First-principles data

ZrSnS<sub>2</sub>Se<sub>2</sub> (space group Pm, no. 6), nanosheet, 2L
functional: HSE06 hybrid DFT
remark: doubtful: the gap is so narrow that the bands may be crossed or inverted
computed smallest direct gap: 0.940 eV

Cd<sub>2</sub>Zn<sub>5</sub>O<sub>7</sub> (space group R3m, no. 160)
functional: r2SCAN meta-GGA
remark: doubtful: it includes the strain energy of another functional's geometry
energy of formation: -1.45 eV per atom

Ge<sub>2</sub>Si<sub>2</sub>C (space group R3m, no. 160), point defect Ga<sub>Si</sub> (site 1 of 4), dopant: Ga, 8.33%
functional: DFT (PBEsol)
density of states within about 0.4 eV of the Fermi level: 0.179 states/eV per atom

LaYNb<sub>2</sub>O<sub>8</sub> (space group P2, no. 3)
functional: MACE-MPA-0 (machine-learned potential)
elastic Debye temperature: 441.2 K

AlGaN<sub>2</sub> (space group Pca2<sub>1</sub>, no. 29), (100)-oriented surface, 8.2-Å-thick slab
functional: HSE06@PBE
electron affinity: 3.27 eV

WMoS<sub>4</sub> (space group C2/m, no. 12), nanosheet, 1 monolayer
functional: PBE0@PBE
ionization potential: 6.37 eV

HfTiO<sub>4</sub> (space group I-4m2, no. 119), (100)-oriented surface, 7.8-Å-thick slab
functional: DFT (PBEsol)
mean distance to the nearest neighbour: 1.904 Å
distance between the film's outermost nuclei: 6.620 Å
shortest distance between two atoms: 1.760 Å

Tl<sub>2</sub>O, nanosheet
functional: HSE06 hybrid DFT
ionization potential: 5.20 eV

Ni<sub>2</sub>GeSi (space group P2<sub>1</sub>, no. 4), (100)-oriented surface, 9.2-Å-thick slab
functional: MACE-MPA-0 (machine-learned potential)
surface energy: 0.72 J/m²

In<sub>4</sub>AsN<sub>3</sub> (space group P-43m, no. 215)
functional: GFN1-xTB (tight binding)
Vickers hardness (empirical estimate): 2.380 GPa
longitudinal speed of sound in a polycrystal: 3.838 km/s
transverse speed of sound in a polycrystal: 1.600 km/s
elastic Debye temperature: 200.5 K

Ti2IrNiGe2 (space group Pmn21)
functional: r2SCAN meta-GGA
density of states within about 0.4 eV of the Fermi level: 0.596 states/eV per atom

SnSi<sub>2</sub>Ge<sub>3</sub> (space group P3m1, no. 156), neutral point defect Si<sub>Sn</sub>, 24-atom simulation cell
functional: DFT (PBEsol)
density of states within about 0.4 eV of the Fermi level: 0.077 states/eV per atom

AgCoAl (space group I4mm, no. 107), (100)-oriented surface, 5.8-Å-thick slab
functional: RPBE
work function: 4.03 eV

GaAl<sub>4</sub>As<sub>4</sub>Sb (space group R3m, no. 160), neutral point defect Ga<sub>As</sub> (site 3 of 4), 40-atom simulation cell, with respect to the elemental phases
functional: PET-MAD-S 1.6 (machine-learned potential)
defect formation energy: 2.76 eV

Ga<sub>2</sub>CS (space group R3m, no. 160), (11-20)-oriented surface, 7.0-Å-thick slab
functional: DFT (PBE)
surface energy: 0.97 J/m²

GeSiO<sub>4</sub> (space group P2<sub>1</sub>, no. 4), neutral point defect Si<sub>i</sub>, 24-atom simulation cell, with respect to the elemental phases
functional: PBE+D3(BJ)
remark: doubtful: it includes the strain energy of another functional's geometry
defect formation energy: 0.69 eV

NaLiBa6N2 (space group P-6m2)
functional: r2SCAN meta-GGA
remark: doubtful: it includes the strain energy of another functional's geometry
energy of formation: -0.34 eV per atom

In2Si2O7 (space group C2/m), (110) surface, 15.7 Å film
functional: HSE06@PBE
computed smallest direct gap: 4.139 eV

HfTiSi4 (space group Amm2), (010) surface, 3.6 Å film
functional: AM05
computed band gap: 0.00 eV

Sc<sub>2</sub>CS (space group P3m1, no. 156), (11-20)-oriented surface, 5.6-Å-thick slab
functional: DFT (PBE)
ionization potential: 3.50 eV

Al<sub>6</sub>As<sub>5</sub>Sb (space group P3m1, no. 156), point defect Ge<sub>As</sub> (site 2 of 5), dopant: Ge, 20%
functional: DFT (PBE)
remark: doubtful
net spin moment of the cell: 0.127 μB
largest spin moment on one atom: 0.032 μB

MoCo<sub>2</sub> (space group Fd-3m, no. 227), point defect Pt<sub>Co</sub>, substituted fraction x = 1/16
functional: MACE-MPA-0 (machine-learned potential)
substitution energy: 0.13 eV

Zn<sub>2</sub>SSe (space group P6<sub>3</sub>mc, no. 186), (10-10)-oriented surface, 3.4-Å-thick slab
functional: HSEsol
electron affinity: 3.18 eV

InGa<sub>2</sub>AlAs<sub>4</sub> (space group R3m, no. 160), point defect N<sub>As</sub> (next to 4 Ga), substituted fraction x = 1/16
functional: DFT (PBE)
lattice constant a: 4.089 Å
lattice constant c: 40.15 Å
mean distance from the doped site to its 4 nearest neighbours: 2.138 Å
change in volume per atom: -3.584 %

Pd<sub>2</sub>TeSe<sub>3</sub> (space group P2<sub>1</sub>, no. 4), nanosheet, 1 monolayer
functional: PBE+rVV10L
computed band gap: 1.27 eV

HfZr<sub>3</sub>C<sub>4</sub> (space group P4/mmm, no. 123)
functional: DFT (PBEsol)
lattice constant a: 3.292 Å
lattice constant c: 9.307 Å

Ni<sub>3</sub>Al<sub>4</sub> (space group P-1, no. 2), neutral point defect Vac<sub>Ni</sub> (8-fold site), supercell of 35 atoms, under aluminum-rich conditions
functional: PET-OMAD-S (machine-learned potential)
defect formation energy: 0.59 eV

Tl<sub>2</sub>ClI (space group Amm2, no. 38), nanosheet, 3L
functional: rev-vdW-DF2
cleavage energy: 0.30 J/m²

Ti2GeSi3 (space group P2/c)
functional: rev-vdW-DF2
density of states within about 0.4 eV of the Fermi level: 0.355 states/eV per atom

GaScAl<sub>2</sub>O<sub>6</sub> (space group R3, no. 146)
functional: DFT (PBE)
volume: 9.9 Å³ per atom

MgAl<sub>2</sub>O<sub>4</sub> spinel, neutral point defect Vac<sub>Mg</sub>, 28-atom simulation cell
functional: r2SCAN meta-GGA
net spin moment of the cell: 2 μB
largest spin moment on one atom: 0.423 μB

WN (space group P6<sub>3</sub>mc, no. 186)
functional: r2SCAN meta-GGA
lattice constant a: 2.903 Å
lattice constant c: 6.443 Å
density: 13.97 g/cm³
mean distance to the nearest neighbour: 1.999 Å
shortest distance between two atoms: 1.999 Å
measured: WN (phase not stated): density 15940 kg/m³